First-principles data

- beta-Ga2O3 (C2/m), C on O's site next to C on O's site, charge -1, at a 3-fold site of O, Ci but nearly C2h symmetry: r2SCAN carbon–carbon bond distance in the defect centre 1.469 Å, total spin moment m_spin 1 μB